r2SCAN run on alpha-tungsten trioxide (P4/nmm) finished: energy at which optical absorption first reaches 10 per micrometre = 2.274 eV, 193 nm refractive index = 0.962; vs measured: WO3 (P21/c): refractive index = 2.5 (single crystal, 298 K, mean of principal indices, modified Chaulnes method)
r2SCAN run on Lu4Te3S4 (C2/m) finished: energy at which optical absorption first reaches 10 per micrometre = 1.834 eV, R(589 nm) = 30.10 %, 589 nm refractive index = 3.340, k at 589 nm = 0.526, 193 nm refractive index = 1.977, k at 193 nm = 1.904
HSE06 run on LiCu3Cl4 (I-42m) finished: energy at which optical absorption first reaches 10 per micrometre = 5.421 eV, R(589 nm) = 8.651 %, 589 nm refractive index = 1.833, k at 589 nm = 0.000, 193 nm refractive index = 2.162, k at 193 nm = 0.344
HSE06 run on NaTiIrSn (F-43m) finished: energy at which optical absorption first reaches 10 per micrometre = 2.232 eV, R(589 nm) = 45.35 %, 589 nm refractive index = 5.123, k at 589 nm = 0.074, 193 nm refractive index = 1.440, k at 193 nm = 2.050
TPSSh run on Zn2YIn3Ge2N8 (C2) finished: energy at which optical absorption first reaches 10 per micrometre = 3.001 eV, R(589 nm) = 21.45 %, 589 nm refractive index = 2.673, k at 589 nm = 0.347, 193 nm refractive index = 2.375, k at 193 nm = 1.425
PBE0 run on KAu2PSe4 (I222) finished: energy at which optical absorption first reaches 10 per micrometre = 3.649 eV, R(589 nm) = 18.54 %, 589 nm refractive index = 2.513, k at 589 nm = 0.000, 193 nm refractive index = 1.830, k at 193 nm = 1.639
BEEF-vdW run on Mg2GaAl2InO8 (Cm) finished: energy at which optical absorption first reaches 10 per micrometre = 4.412 eV, R(589 nm) = 9.646 %, 589 nm refractive index = 1.901, k at 589 nm = 0.000, 193 nm refractive index = 2.076, k at 193 nm = 0.424
r2SCAN run on Pb4Sn4Se2Te3S3 (Pm) finished: energy at which optical absorption first reaches 10 per micrometre = 1.155 eV, R(589 nm) = 56.25 %, 589 nm refractive index = 4.895, k at 589 nm = 3.162, 193 nm refractive index = 1.215, k at 193 nm = 1.705
DD-r2SCANH run on Ag4SiGeS6 (Cm) finished: energy at which optical absorption first reaches 10 per micrometre = 2.926 eV, R(589 nm) = 20.54 %, 589 nm refractive index = 2.658, k at 589 nm = 0.000, 193 nm refractive index = 2.526, k at 193 nm = 1.479
PBEsol run on MgSn2O3 (C2/m) finished: energy at which optical absorption first reaches 10 per micrometre = 2.302 eV, R(589 nm) = 26.48 %, 589 nm refractive index = 3.100, k at 589 nm = 0.237, 193 nm refractive index = 1.466, k at 193 nm = 1.392
r2SCAN+D3(BJ) run on CdHg3O4 (Pm) finished: energy at which optical absorption first reaches 10 per micrometre = 2.504 eV, R(589 nm) = 20.50 %, 589 nm refractive index = 2.599, k at 589 nm = 0.352, 193 nm refractive index = 1.873, k at 193 nm = 1.149
HSE06 run on LaY3Lu4O12 (Pm) finished: energy at which optical absorption first reaches 10 per micrometre = 6.677 eV, R(589 nm) = 11.82 %, 589 nm refractive index = 2.048, k at 589 nm = 0.000, 193 nm refractive index = 2.660, k at 193 nm = 0.002
HSE06 run on HfZrSi2O8 (I-4m2) finished: energy at which optical absorption first reaches 10 per micrometre = 7.056 eV, R(589 nm) = 8.839 %, 589 nm refractive index = 1.846, k at 589 nm = 0.000, 193 nm refractive index = 2.180, k at 193 nm = 0.000
M11 run on BaSrPbS4 (P2_1/m) finished: energy at which optical absorption first reaches 10 per micrometre = 6.729 eV, R(589 nm) = 9.834 %, 589 nm refractive index = 1.914, k at 589 nm = 0.000, 193 nm refractive index = 2.345, k at 193 nm = 0.000
r2SCAN run on stannite copper cadmium germanium selenide finished: energy at which optical absorption first reaches 10 per micrometre = 1.312 eV, R(589 nm) = 25.31 %, 589 nm refractive index = 2.689, k at 589 nm = 0.890, 193 nm refractive index = 2.114, k at 193 nm = 1.762
HSE06 run on Cs2LiAgBr4 (P4mm) finished: energy at which optical absorption first reaches 10 per micrometre = 5.206 eV, R(589 nm) = 7.402 %, 589 nm refractive index = 1.748, k at 589 nm = 0.000, 193 nm refractive index = 2.176, k at 193 nm = 0.329